Crystal  Space group  System  Functional  Remark  Result  measured
La₂IrCuC  P4/mmm, #123  -  SevenNet-0 (machine-learned potential)  -  elastic constant C44 0.51 GPa; Hill-averaged Poisson ratio 0.427; isotropic aggregate V_P 3.593 km s⁻¹; aggregate shear-wave velocity V_S 1.279 km s⁻¹; Θ_D (elastic) 153.7 K  -
Rh₂ZnAl  P4/mmm, #123  -  r2SCAN+D3(BJ)  -  formation energy -0.88 eV atom⁻¹  -
MgSb2  Pna21  -  DFT (r2SCAN)  -  ε_∞ (isotropic average) 9.003; polarization-averaged long-wavelength refractive index 3.001  -
Cu₂ZnSnSe₃Te  Cm, #8  +1.2% (001) biaxial strain  TM  -  density of states within about 0.2 eV of the Fermi energy 0.060 states/eV per atom  -
Na₄BaAs₂  R3̄m, #166  -  SG4  without LO-TO splitting  ω_max(Γ) 214 cm⁻¹  -
InN  F-43m  -  r2SCANh  -  theoretical E_g (direct) 0.511 eV  band gap = 0.61 eV (zincblende, direct)
BaPdAgCd  R3m, #160  -  MACE-MPA-0 (machine-learned potential)  -  bulk modulus 36 GPa  -
BaNiS3  P63/mmc  -  DFT (PBEsol)  -  formation energy -1.00 eV atom⁻¹  -
MgZr₂N  R3m, #160  -  hybrid DFT (HSE06)  -  theoretical E_g 0.00 eV  -
Hf₂Nb₂CN₃  P4/mmm, #123  -  DFT (PBEsol)  -  density of states within about 0.2 eV of the Fermi energy 0.404 states/eV per atom; G_Hill 175.2 GPa; Hill-averaged Young's modulus 440.4 GPa; elastic constant C11 695.5 GPa; elastic constant C12 103.3 GPa; elastic constant C13 121.7 GPa  -
Ag₂CuSbTe₄  I4̄2m, #121  +2% axial strain along [100] at fixed cross-section  DFT (PBEsol)  -  density of states within about 0.2 eV of the Fermi energy 0.464 states/eV per atom; E_strain 2.311 meV/atom; uniaxial normal stress (compression negative) 1.191 GPa  -
Rb₂AuF  Cmcm, #63  -  r2SCAN+SOC  -  formation energy -1.51 eV atom⁻¹  -